Compound, Space group, Theory, Remark, Result
Ba₂Si, Pnma, r2SCAN with spin–orbit coupling, "The undoped crystal's own electrons and holes change the coefficient by 10 μV/K or more up to 10¹⁸ per cm³ at 300 K, up to 10¹⁹ at 600 K and up to 10²⁰ at 900 K, and the second set's often at heavier doping and lower temperature too. Those values, of which some even have their sign reversed, hang on the gap, and on giving electrons and holes the same relaxation time. r2SCAN usually makes a gap too narrow. HSE06 gives these bands a gap of 0.32 eV", n_i(300 K) 3.6e+17 cm⁻³; n_i(600 K) 5.6e+18 cm⁻³; n_i(900 K) 2.4e+19 cm⁻³
BiCuOS, P4/nmm, r2SCAN with spin–orbit coupling, "The undoped crystal's own electrons and holes change the coefficient by 10 μV/K or more up to 10¹⁹ per cm³ at 600 K and up to 10²⁰ at 900 K, and the second set's often at heavier doping and lower temperature too. Those values, of which some even have their sign reversed, hang on the gap, and on giving electrons and holes the same relaxation time. r2SCAN usually makes a gap too narrow. HSE06 gives these bands a gap of 0.97 eV", n_i(300 K) 1.9e+16 cm⁻³; n_i(600 K) 2.5e+18 cm⁻³; n_i(900 K) 1.7e+19 cm⁻³
TiRuIrIn, F4̄3m, r2SCAN with spin–orbit coupling, "The undoped crystal's own electrons and holes change the coefficient by 10 μV/K or more up to 10²⁰ per cm³ at 300 K, up to 10²⁰ at 600 K and up to 10²⁰ at 900 K, and the second set's often at heavier doping and lower temperature too. Those values, of which some even have their sign reversed, hang on the overlap, and on giving electrons and holes the same relaxation time. HSE06 gives these bands a gap of 0.26 eV", n_i(300 K) 1e+20 cm⁻³; n_i(600 K) 1.7e+20 cm⁻³; n_i(900 K) 2.7e+20 cm⁻³
BaAg2TiSe3S, P1, r2SCAN with spin–orbit coupling, "The undoped crystal's own electrons and holes change the coefficient by 10 μV/K or more up to 10¹⁸ per cm³ at 900 K, and the second set's often at heavier doping and lower temperature too. Those values hang on the gap, and on giving electrons and holes the same relaxation time. r2SCAN usually makes a gap too narrow. HSE06 gives these bands a gap of 1.33 eV", n_i(600 K) 7.2e+16 cm⁻³; n_i(900 K) 1.6e+18 cm⁻³
CdInSbS, R3m, HSE06 with spin–orbit coupling, -, n_i(300 K) 6.2e+17 cm⁻³; n_i(600 K) 3.3e+18 cm⁻³; n_i(900 K) 8.4e+18 cm⁻³
DyAgTe₂, P4̄2₁m, r2SCAN with spin–orbit coupling, "The undoped crystal's own electrons and holes change the coefficient by 10 μV/K or more up to 10¹⁸ per cm³ at 900 K, and the second set's often at heavier doping and lower temperature too. Those values hang on the gap, and on giving electrons and holes the same relaxation time. r2SCAN usually makes a gap too narrow. In the DFT code and without spin-orbit coupling, HSE06 gives these bands a gap of 1.42 eV", n_i(600 K) 2.3e+15 cm⁻³; n_i(900 K) 1.4e+17 cm⁻³
ordered Hg₀.₅Zn₀.₅S, Pmn2₁, HSE06 with spin–orbit coupling, -, n_i(900 K) 3.3e+15 cm⁻³
LiSr₂NH₂, Pnma, r2SCAN with spin–orbit coupling, "The holes are so heavy that they may hop rather than move in bands, which the calculation assumes", n_i(900 K) 2.5e+16 cm⁻³
CaBi₂Se₄, R3̄m, HSE06 with spin–orbit coupling, -, n_i(300 K) 5.6e+13 cm⁻³; n_i(600 K) 5.8e+16 cm⁻³; n_i(900 K) 8.8e+17 cm⁻³
PbO₂, C2/m, HSE06 with spin–orbit coupling, -, n_i(600 K) 5.4e+16 cm⁻³; n_i(900 K) 1.3e+18 cm⁻³
chalcopyrite CdGeAs₂, -, HSE06 with spin–orbit coupling, -, n_i(300 K) 3.1e+13 cm⁻³; n_i(600 K) 2.1e+16 cm⁻³; n_i(900 K) 2.7e+17 cm⁻³
Ba2SrSnO, Imma, r2SCAN with spin–orbit coupling, "The undoped crystal's own electrons and holes change the coefficient by 10 μV/K or more up to 10¹⁹ per cm³ at 300 K, up to 10²⁰ at 600 K and up to 10²⁰ at 900 K, and the second set's often at heavier doping and lower temperature too. Those values, of which some even have their sign reversed, hang on the overlap, and on giving electrons and holes the same relaxation time. r2SCAN can close a real gap. HSE06 gives these bands no gap", n_i(300 K) 5.8e+18 cm⁻³; n_i(600 K) 2e+19 cm⁻³; n_i(900 K) 4.5e+19 cm⁻³
Ba₂YCu₅S₆, C2/m, r2SCAN with spin–orbit coupling, "The undoped crystal's own electrons and holes change the coefficient by 10 μV/K or more up to 10¹⁸ per cm³ at 900 K, and the second set's often at heavier doping and lower temperature too. Those values hang on the gap, and on giving electrons and holes the same relaxation time. r2SCAN usually makes a gap too narrow. HSE06 gives these bands a gap of 1.83 eV", n_i(600 K) 3.1e+15 cm⁻³; n_i(900 K) 2e+17 cm⁻³
Au₂SbS₂, C2/m, r2SCAN with spin–orbit coupling, "The undoped crystal's own electrons and holes change the coefficient by 10 μV/K or more up to 10¹⁸ per cm³ at 600 K and up to 10¹⁹ at 900 K, and the second set's often at heavier doping and lower temperature too. Those values, of which some even have their sign reversed, hang on the gap, and on giving electrons and holes the same relaxation time. r2SCAN usually makes a gap too narrow. HSE06 gives these bands a gap of 1.18 eV", n_i(600 K) 9.2e+16 cm⁻³; n_i(900 K) 1.9e+18 cm⁻³
SrCuSb, P6₃/mmc, HSE06 with spin–orbit coupling, -, n_i(300 K) 1.5e+17 cm⁻³; n_i(600 K) 3.9e+18 cm⁻³; n_i(900 K) 1.6e+19 cm⁻³
GeSi₂As₃, C2/m, r2SCAN with spin–orbit coupling, "The undoped crystal's own electrons and holes change the coefficient by 10 μV/K or more up to 10¹⁸ per cm³ at 900 K, and the second set's often at heavier doping and lower temperature too. Those values hang on the gap, and on giving electrons and holes the same relaxation time. r2SCAN usually makes a gap too narrow. HSE06 gives these bands a gap of 1.24 eV", n_i(600 K) 1.2e+16 cm⁻³; n_i(900 K) 4.3e+17 cm⁻³
Cu₂WTe₄, I4̄2m, HSE06 with spin–orbit coupling, -, n_i(600 K) 9.8e+15 cm⁻³; n_i(900 K) 5.1e+17 cm⁻³
chalcopyrite CuBSe2, I-42d, r2SCAN with spin–orbit coupling, -, n_i(900 K) 1.7e+15 cm⁻³
GaGeSe, R3̄m, HSE06 with spin–orbit coupling, -, n_i(600 K) 8.7e+14 cm⁻³; n_i(900 K) 4.4e+16 cm⁻³
BaYCuTeSe2, Cmcm, r2SCAN with spin–orbit coupling, "The undoped crystal's own electrons and holes change the coefficient by 10 μV/K or more up to 10¹⁸ per cm³ at 900 K, and the second set's often at heavier doping and lower temperature too. Those values hang on the gap, and on giving electrons and holes the same relaxation time. r2SCAN usually makes a gap too narrow. HSE06 gives these bands a gap of 1.32 eV", n_i(600 K) 6.8e+15 cm⁻³; n_i(900 K) 2.6e+17 cm⁻³
Hg₂ZnS₃, P3m1, HSE06 with spin–orbit coupling, -, n_i(600 K) 1.9e+15 cm⁻³; n_i(900 K) 8.1e+16 cm⁻³
Cu2HgSnTe3Se, Cm, HSE06 with spin–orbit coupling, -, n_i(300 K) 1.6e+17 cm⁻³; n_i(600 K) 2.4e+18 cm⁻³; n_i(900 K) 8.5e+18 cm⁻³
half-Heusler ScPdBi, F-43m, r2SCAN with spin–orbit coupling, "The undoped crystal's own electrons and holes change the coefficient by 10 μV/K or more up to 10¹⁹ per cm³ at 300 K, up to 10²⁰ at 600 K and up to 10²⁰ at 900 K, and the second set's often at heavier doping and lower temperature too. Those values hang on the gap, and on giving electrons and holes the same relaxation time. HSE06 gives these bands a gap of 0.24 eV", n_i(300 K) 1.8e+18 cm⁻³; n_i(600 K) 2.3e+19 cm⁻³; n_i(900 K) 6.8e+19 cm⁻³
BiAlAsO6, P-31c, HSE06 with spin–orbit coupling, -, n_i(300 K) 4.4e+20 cm⁻³; n_i(600 K) 6.9e+20 cm⁻³; n_i(900 K) 9.6e+20 cm⁻³